Crystal; Space group; System; Method; Remark; Result
AlN(10-10), otherwise clean; -; "reaction GaCl2* → GaCl* + Cl* (decomposition of an adsorbed fragment; the group's Cl moves to a surface Al atom that is three or more bonds from its site, and its Ga atom bonds to a surface N atom that is two bonds from its site) at two bonded surface atoms (Al-H and N-GaCl2), lateral cell size 1.23 nm²"; r²SCAN+rVV10; "the surface rearranged as it relaxed; so low a frequency is only rough"; lower bound on the transition state's imaginary frequency 54 cm-1
C; Fd-3m; Tc on C's site, net spin 2 μB at charge +1 and 1 μB at charge 0; DFT (r2SCAN); -; "mass-weighted displacement ΔQ between the charge states (+1/0) 0.19 amu^½ Å; largest displacement of an atom between the charge states (+1/0) 0.01 Å"
cubic cobalt disilicide (CoSi2); No. 225; suspended (110)-oriented film, 1.13 nm in thickness,, 6 atomic planes, ordered array of 5 H adatoms per nm² on the upper surface; RPBE on rescaled r²SCAN geometries; not checked against measurements; adsorption energy per H atom (against ½ H2, negative if bound, without zero-point energy) -0.11 eV
amorphous Ga-Zn oxide (Ga:Zn = 2:1); -; O atom (bonded to 2 Ga and 2 Zn at 1.88 to 2.14 Å), defect-free, quenched sample 6; r²SCAN with semicore states; "such values missed their lab check; a learned potential made the glass"; quadrupole coupling C_Q of ¹⁷O -4.04 MHz
amorphous In-Ga-Zn-O (In:Ga:Zn = 1:1:2); -; "Zn atom (bonded to 4 O; 3.47 Å from the defect) at interstitial H (charge +1; as a hydroxyl; nearest metals Ga at 2.5 Å, In at 2.6 Å, In at 2.7 Å, Ga at 2.9 Å and Zn at 3.0 Å)"; DFT (r2SCAN); "not checked against measurements; a learned potential made the glass; without the cell's charged background, about 0.2 eV higher per unit of positive charge; with the core hole its sign may differ"; "initial-state Zn 1s binding-energy shift (relative to its element's mean in the defect-free film) -0.42 eV; initial-state Zn 1s binding-energy shift (relative to the same atom without the defect) 0.01 eV"
W/o-HfO2/W stack in short circuit ((001)-oriented Pca2_1 film, (110)-oriented metal); -; 8 cation planes thick, bcc W strained to fit the film, abrupt single-domain model, polarization counted from cubic fluorite, with 1/2 O removed for each outermost cation at its top interface, polarized away from the top interface; r²SCAN+rVV10; not checked against measurements; shift of the top interface's electron barrier from the stoichiometric interface's -0.03 eV
low-cristobalite SiO2(101) (single-silanol coverage: 4.9 nm⁻²); -; gain peak (mostly the O-H stretch of OH bonded to Si) in the infrared difference spectrum (after less before, reacting groups only, field normal to the surface, 20 cm-1 line width) of the step O-HfCl3* + MeNH2 → O-HfCl2(NHMe)* + HCl (earlier: HfCl4 binds at O-H and loses Cl as HCl), A_cell = 1.6 nm²; r²SCAN+rVV10; "not checked against measurements; the product may have lower forms"; infrared intensity gained (per cell, as that of one line of the same height) 6.5 km/mol
reaction Ru(EtCp)2* → Ru(EtCp)* + (EtCp)* on Al/Ru-terminated RuAl(110); -; -; r²SCAN+rVV10//rev-vdW-DF2; "this method puts whole depositions too far uphill; the slab's lower magnetic state isn't used"; reaction energy (each species adsorbed separately) -2.02 eV
α-PdCl2(110); -; reaction PdBr2* → Pd vacancy + PdBr2(g) at a top Pd atom (originally bonded to 4 Cl), 1.55 nm² cell; rev-vdW-DF2//r²SCAN+rVV10; "not checked against measurements; another spin state is close in energy"; desorption energy of the etch product 4.58 eV
cubic Y2O3; Ia-3; N on O's site next to Si on Y's site, charge +4, C1 symmetry, local vibrational mode: the highest of 6; HSE06 at r²SCAN's lattice; its lab check passed, but had no case like this; harmonic wavenumber 1021 cm-1
gaseous NbF5(SMe2); -; name: (dimethyl sulfide)pentafluoroniobium; ωB97X-D3(BJ); -; zero-point energy 2.456 eV
Dy-doped anatase TiO2 with 1 Dy on the Ti sublattice and 1 H at interstitial sites per 16 f.u.; -; lowest-energy configuration in the search, zero-stress geometry, symmetry P1, a ≤ b along the parent anatase axes, single-domain crystal at constant strain, 0 K; DFT (LDA); "the same calculation in r2SCAN+rVV10 missed its lab check; functionals disagree on whether it's polar; the cell is polar, so this may be a frozen ferroelectric's response"; "permittivity between fields of ±1 MV/cm (along a) 53.4; polarization induced by 1 MV/cm (along a, in the stiffer sense) 4.08 μC/cm²; energy density stored at 1 MV/cm (along a, in the stiffer sense) 2.03 J/cm³; polarization induced by 1 MV/cm (along a, in the softer sense) 5.20 μC/cm²; energy density stored at 1 MV/cm (along a, in the softer sense) 2.70 J/cm³"